DFT results

At the mBJ level, Ga2AlSb3 in Cm shows a calculated minimum vertical band gap of 0.925 eV.